DFT results

We ran DFT-r2SCAN on ZrPd4Sn (Cmmm) and found that its 4d-projected local density of states at the Fermi level per eV per zirconium atom is 0.86, its 4d-projected local density of states at the Fermi level per eV per palladium atom is 0.18, its 5s-projected local density of states at the Fermi level per eV per tin atom is 0.041 and its 5p-projected local density of states at the Fermi level per eV per tin atom is 0.38.